Computed values

CH₃CH(CH₂)CH₃* dissociation to CH₃C(CH₂)CH₃* + H* on the RhAl(110) surface exposing both Al and Rh was studied in rev-vdW-DF2, where its dTS(C-H), breaking bond equals 1.39 angstrom, its magnitude of the imaginary frequency at the transition state in the rigid-slab approximation equals 391 cm-1, its q_ads(TS), net Bader charge equals -0.12 e and its E_ZPE(TS) − E_ZPE(IS) equals -0.12 eV.
Within rev-vdW-DF2, the reaction Pt(acac)* → Pt(CH3C(O)CHC(CH2)O)* + H* on Si-terminated PtSi(011) (axes b < a < c) (acac: acetylacetonate) (remark: the barrier may be too low, as DFT didn't follow the whole path) is found to have a dTS(C-H), breaking bond of 1.65 angstrom, a magnitude of the imaginary frequency at the transition state in the rigid-slab approximation of 879 cm-1, a q_ads(TS), net Bader charge of -1.74 e and an E_ZPE(TS) − E_ZPE(IS) of -0.15 eV.
Within rev-vdW-DF2, CH₃* dissociation to CH₂* and H* on C54-phase TiSi₂(131) with mixed Si/Ti termination (indexed with a < b < c) is found to have a dTS(C-H), breaking bond of 1.67 angstrom, a magnitude of the imaginary frequency at the transition state in the rigid-slab approximation of 624 cm-1, a q_ads(TS), net Bader charge of -1.31 e and an E_ZPE(TS) − E_ZPE(IS) of -0.14 eV.
Within rev-vdW-DF2, the reaction CH3CCHC(CH2)O* → CH2CCHC(CH2)O* + H* on Mo(110) is found to have a dTS(C-H), breaking bond of 1.61 angstrom, a magnitude of the imaginary frequency at the transition state in the rigid-slab approximation of 965 cm-1, a q_ads(TS), net Bader charge of -1.90 e and an E_ZPE(TS) − E_ZPE(IS) of -0.15 eV.
the reaction CH3N* → CH2N* + H* on Ru(10-11) was studied in rev-vdW-DF2, where its dTS(C-H), breaking bond equals 1.53 angstrom, its magnitude of the imaginary frequency at the transition state in the rigid-slab approximation equals 814 cm-1, its q_ads(TS), net Bader charge equals -0.59 e and its E_ZPE(TS) − E_ZPE(IS) equals -0.15 eV.
Within rev-vdW-DF2, the reaction Ir(MeCp)(chd)* → Ir(cyclo[C(CH2)CHCHCHCH])(chd)* + H* on Ir(111) (chd: 1,3-cyclohexadiene) is found to have a dTS(C-H), breaking bond of 1.44 angstrom, a magnitude of the imaginary frequency at the transition state in the rigid-slab approximation of 787 cm-1, a q_ads(TS), net Bader charge of 0.31 e and an E_ZPE(TS) − E_ZPE(IS) of -0.09 eV.
the loss of one H atom from adsorbed CH₃CHCH to the Ni(111) surface, leaving CH₃CCH* and H* was studied in rev-vdW-DF2, where its dTS(C-H), breaking bond equals 1.28 angstrom, its magnitude of the imaginary frequency at the transition state in the rigid-slab approximation equals 126 cm-1, its q_ads(TS), net Bader charge equals -0.49 e and its E_ZPE(TS) − E_ZPE(IS) equals -0.10 eV.
CHNH₂* → CNH₂* + H* on the Ni/Si-terminated NiSi(010) surface (lattice parameters b < a < c) was studied in rev-vdW-DF2, where its dTS(C-H), breaking bond equals 1.91 angstrom, its magnitude of the imaginary frequency at the transition state in the rigid-slab approximation equals 378 cm-1, its q_ads(TS), net Bader charge equals -1.12 e and its E_ZPE(TS) − E_ZPE(IS) equals -0.19 eV.
Within rev-vdW-DF2, the elementary step CH₃CHCHC* + * → CH₂CHCHC* + H* on Al₃Ti(110) with Al termination is found to have a dTS(C-H), breaking bond of 1.60 angstrom, a magnitude of the imaginary frequency at the transition state in the rigid-slab approximation of 1104 cm-1, a q_ads(TS), net Bader charge of -2.65 e and an E_ZPE(TS) − E_ZPE(IS) of -0.14 eV.
H loss from adsorbed CHC to give C2* and H* on β-Mo₂N(001) with Mo/N termination was studied in rev-vdW-DF2, where its dTS(C-H), breaking bond equals 1.62 angstrom, its magnitude of the imaginary frequency at the transition state in the rigid-slab approximation equals 855 cm-1, its q_ads(TS), net Bader charge equals -1.25 e and its E_ZPE(TS) − E_ZPE(IS) equals -0.11 eV.
CH₃NC* dissociation to CH₂NC* + H* on the CoAl(110) surface exposing both Al and Co was studied in rev-vdW-DF2, where its dTS(C-H), breaking bond equals 1.70 angstrom, its magnitude of the imaginary frequency at the transition state in the rigid-slab approximation equals 781 cm-1, its q_ads(TS), net Bader charge equals -1.08 e and its E_ZPE(TS) − E_ZPE(IS) equals -0.20 eV.
Within rev-vdW-DF2, H elimination from adsorbed cyclo[CH₂CH₂CH₂CH₂CH₂CH] to adsorbed cyclo[CH₂CH₂CH₂CH₂CHCH] plus adsorbed H on the Al-terminated RuAl(100) surface is found to have a dTS(C-H), breaking bond of 1.88 angstrom, a magnitude of the imaginary frequency at the transition state in the rigid-slab approximation of 413 cm-1, a q_ads(TS), net Bader charge of -0.89 e and an E_ZPE(TS) − E_ZPE(IS) of -0.15 eV.
Within rev-vdW-DF2, the reaction CpH* → (Cp)* + H* on Si-terminated IrSi(011) (axes b < a < c) is found to have a dTS(C-H), breaking bond of 1.60 angstrom, a magnitude of the imaginary frequency at the transition state in the rigid-slab approximation of 787 cm-1, a q_ads(TS), net Bader charge of -0.93 e and an E_ZPE(TS) − E_ZPE(IS) of -0.19 eV.
Within rev-vdW-DF2, the loss of one H atom from adsorbed N(CH₃)₂ to the Cu(111) surface, leaving CH₃NCH₂* and H* is found to have a dTS(C-H), breaking bond of 1.56 angstrom, a magnitude of the imaginary frequency at the transition state in the rigid-slab approximation of 988 cm-1, a q_ads(TS), net Bader charge of -0.35 e and an E_ZPE(TS) − E_ZPE(IS) of -0.18 eV.
Within rev-vdW-DF2, the reaction Rh(CH2CHCHCH2)(Cp)* → Rh(CH2CHCCH2)(Cp)* + H* on Rh(211) is found to have a dTS(C-H), breaking bond of 1.52 angstrom, a magnitude of the imaginary frequency at the transition state in the rigid-slab approximation of 715 cm-1, a q_ads(TS), net Bader charge of -0.29 e and an E_ZPE(TS) − E_ZPE(IS) of -0.17 eV.
the reaction C5H6* → C5H5* + H* on the Si-terminated CoSi₂(111) surface was studied in rev-vdW-DF2, where its dTS(C-H), breaking bond equals 1.36 angstrom, its magnitude of the imaginary frequency at the transition state in the rigid-slab approximation equals 791 cm-1, its q_ads(TS), net Bader charge equals -0.34 e and its E_ZPE(TS) − E_ZPE(IS) equals -0.19 eV.
the elementary step CH₂NCH* + * → CH₂NC* + H* on NiSi₂(111) with Si termination was studied in rev-vdW-DF2, where its dTS(C-H), breaking bond equals 1.57 angstrom, its magnitude of the imaginary frequency at the transition state in the rigid-slab approximation equals 1028 cm-1, its q_ads(TS), net Bader charge equals -1.44 e and its E_ZPE(TS) − E_ZPE(IS) equals -0.21 eV.
Within rev-vdW-DF2, scission of chemisorbed CH₄ into adsorbed CH₃ and adsorbed H on CsCl-type RuSi(110) with Ru/Si termination is found to have a dTS(C-H), breaking bond of 1.68 angstrom, a magnitude of the imaginary frequency at the transition state in the rigid-slab approximation of 666 cm-1, a q_ads(TS), net Bader charge of -0.16 e and an E_ZPE(TS) − E_ZPE(IS) of -0.10 eV.
the reaction CH3N* → CH2N* + H* on Al/Sc-terminated Al3Sc(111) was studied in rev-vdW-DF2, where its dTS(C-H), breaking bond equals 1.79 angstrom, its magnitude of the imaginary frequency at the transition state in the rigid-slab approximation equals 801 cm-1, its q_ads(TS), net Bader charge equals -1.92 e and its E_ZPE(TS) − E_ZPE(IS) equals -0.18 eV.
the loss of one H atom from adsorbed CH₃CH₂CHC to the W(110) surface, leaving CH₃CHCHC* and H* was studied in rev-vdW-DF2, where its dTS(C-H), breaking bond equals 1.51 angstrom, its magnitude of the imaginary frequency at the transition state in the rigid-slab approximation equals 937 cm-1, its q_ads(TS), net Bader charge equals -1.29 e and its E_ZPE(TS) − E_ZPE(IS) equals -0.13 eV.
Within rev-vdW-DF2, CH₃CO* + O* → CH₂CO* + OH* on Co(0001) is found to have a dTS(C-H), breaking bond of 1.52 angstrom, a hydrogen-oxygen distance in the activated complex (bond being formed) of 1.17 angstrom, a magnitude of the imaginary frequency at the transition state in the rigid-slab approximation of 1272 cm-1, a q_ads(TS), net Bader charge of -1.40 e and an E_ZPE(TS) − E_ZPE(IS) of -0.16 eV.
Within rev-vdW-DF2, the splitting of adsorbed CHCHCHCHCH into adsorbed CHCHCHCCH and one hydrogen adatom on the silicon-terminated (101̄1) plane of hexagonal MoSi₂ is found to have a dTS(C-H), breaking bond of 1.63 angstrom, a magnitude of the imaginary frequency at the transition state in the rigid-slab approximation of 932 cm-1, a q_ads(TS), net Bader charge of -2.94 e and an E_ZPE(TS) − E_ZPE(IS) of -0.21 eV.